* tetragonal Sr8ZnBi5 (I-4): r²SCAN+rVV10 net magnetic moment μ 0.07 Bohr magnetons per atom
* Ag3PdF8 (C222): r2SCAN average Bader charge of Ag 0.99 e, average Bader charge of Pd 1.85 e, average Bader charge of F -0.60 e
* CsInCl2F2 (P4/mmm): r²SCAN+rVV10 mh (∥ ab) 4.1 m_e, hole effective mass along the c axis 20 m_e
* rhombohedral MnSc2ZrS6 (R3): r2SCAN EFG Vzz (Mn) 0.53 ×10²¹ V/m², EFG asymmetry parameter η at the Mn site 0.01, abs(CQ) for Mn 4.22 MHz, highest nuclear quadrupole resonance frequency of manganese 1.27 MHz, EFG Vzz (Zr) -0.42 ×10²¹ V/m², EFG asymmetry parameter η at the Zr site 0.02
* tetragonal UCdBi2 (P4/mmm): r²SCAN+rVV10 electronic density of states N(EF) with SO coupling 0.77 per eV per atom
* LiFe5O8 (P4332): r²SCAN+U μ0M 0.40 T [expt.: saturation magnetisation = 0.39 T (saturation)]
* V3WMo (C2/m): r2SCAN (remark: metallic, and in good metals electrons carry most of the heat) Pugh's ductility index (B/G) 5.07, vl 5.38 km/s, transverse sound velocity 2.12 km/s, average sound speed v_avg 2.41 km/s, Debye temperature (ΘD) 296 K, κL,min 0.91 W/m·K
* tetragonal Mg3CuAg4 (I4/mmm): r2SCAN unscreened free-carrier plasma energy ħω_p 8.27 eV, position of the lowest plasmon resonance 8.06 eV, plasmonic FOM (−Re ε/Im ε) at 633 nm 2.7, solar energy absorption of an opaque layer 16 %, visible light transmittance of a 10 nm film 43 %, spectral extent of optical hyperbolicity 0.00 eV
* rhombohedral Pa6NpN12 (R-3): r2SCAN number of 5f electrons per neptunium atom in filled states 3.8, centroid of the occupied Np 5f PDOS (E_VBM = 0) -1.15 eV, number of 2p electrons per nitrogen atom in filled states 3.7, centroid of the occupied N 2p PDOS (E_VBM = 0) -2.21 eV
* monoclinic Ta8W2Ru (C2/m): r2SCAN reflectivity (450 nm) 55 %, reflectivity (550 nm) 59 %, reflectivity (633 nm) 60 %, reflectivity (650 nm) 60 %
* monoclinic Ba2LaTaO6 (C2/m): r²SCAN shifted to the HSE06 gap index of refraction along b at a wavelength of 589 nm 2.05, n (λ = 589 nm, E at 22° to a) 2.05, n (λ = 589 nm, E at 14° to c) 2.07
* tetragonal GdAmV2O8 (I-4m2): r2SCAN EFG Vzz (Gd) 4.38 ×10²¹ V/m², EFG asymmetry parameter η at the Gd site 0.03, abs(CQ) for Gd 135 MHz, highest nuclear quadrupole resonance frequency of gadolinium 67.3 MHz
* tetragonal Sr2Rh4IrSb3 (P-4m2): r2SCAN PDOS(EF) of strontium 4d orbitals per eV per atom of Sr 0.31, PDOS(EF) of rhodium 4d orbitals per eV per atom of Rh 0.62, PDOS(EF) of iridium 5d orbitals per eV per atom of Ir 0.87, PDOS(EF) of antimony 5s orbitals per eV per atom of Sb 0.024, PDOS(EF) of antimony 5p orbitals per eV per atom of Sb 0.36
* Sc4CSe2 (Cmmm): r2SCAN elastic modulus c11 92.5 GPa, elastic modulus c12 41.9 GPa, elastic modulus c13 47.1 GPa, elastic modulus c22 150 GPa, elastic modulus c23 21.9 GPa, elastic modulus c33 167 GPa
* MnRu6Si5 (Cmmm): r2SCAN average Bader charge of Mn 0.84 e, average Bader charge of Ru -0.78 e, average Bader charge of Si 0.76 e
* Ti3Ru4Sn (Pmmm): r2SCAN EFG Vzz (Sn) 8.70 ×10²¹ V/m², EFG asymmetry parameter η at the Sn site 1
* monoclinic Sc3Zr2 (C2/m): r2SCAN average Bader volume of Sc 20.4 Å^3, average Bader volume of Zr 29.9 Å^3
* orthorhombic ScMn5Pt6 (Cmmm): r2SCAN number of 3d electrons per scandium atom in filled states 1.9, Sc 3d-band center vs. EF (occupied states) -3.36 eV, number of 3d electrons per manganese atom in filled states 5.5, Mn 3d-band center vs. EF (occupied states) -3.65 eV, number of 5d electrons per platinum atom in filled states 9.1, Pt 5d-band center vs. EF (occupied states) -3.92 eV
* triclinic Rb2Na4P6O18·6H2O (P-1): HSE06 calculated minimum vertical gap between the valence and conduction bands 7.12 eV, calculated band gap in the presence of spin-orbit coupling 7.06 eV
* C9H6S2 (P-1): r²SCAN+rVV10 shear modulus 6.8 GPa, Young's modulus 17.3 GPa, Poisson's coefficient ν 0.27, mass per unit volume 1.56 g/cm³, bulk modulus 11.9 GPa, universal anisotropy index (5G_V/GR + KV/KR − 6) 2.0
* defect chalcopyrite CdIn2Te4: GW (G₀W₀@r²SCAN) calculated minimum vertical gap between the valence and conduction bands 1.87 eV, renormalisation factor Z at the valence-band maximum 0.77, quasiparticle weight at the conduction band minimum 0.79, calculated band gap in the presence of spin-orbit coupling 1.60 eV, calculated direct band gap with SOC 1.60 eV [expt.: smallest direct gap = 1.25 eV (293 K, unpolarized, optical absorption), band gap = 1.15 eV (293 K, indirect, unpolarized, optical absorption)]
* monoclinic RhZn4Ga (C2/c): r2SCAN ratio of absorption cross-section to particle volume for a small sphere suspended in water at wavelengths of 400 to 700 nm 11 μm²/μm³, ratio of absorption cross-section to particle volume for a small sphere suspended in water at wavelengths of 700 to 1350 nm 3.9 μm²/μm³
* monoclinic CsZnSbSe3 (P21/m): r²SCAN+rVV10 mean atomic volume 31.9 A^3/atom
* RaCoO2Cl (Cmcm): r²SCAN+U shifted to the HSE06 gap energy at which direct absorption first reaches 1 per micrometre 3.71 eV, calculated E_onset − Eg 0.00 eV, energy at which direct absorption first reaches 10 per micrometre 4.91 eV, α_dir(589 nm) 0.00 per μm, ideal solar conversion efficiency of a 0.5 micron thick PV cell without phonon-assisted absorption 0.5 %